First-principles data

At the r2SCAN-L level, BeZnS2 (F-43m) (element: S) shows a mean shielding of ³³S of 689 ppm and a spread of ³³S's shielding between its sites of 10 ppm.